CsScS2 (11-20) (R3m, no. 160), thickness t = 9.6 Å | HISS | ionization potential (IP) 4.61 eV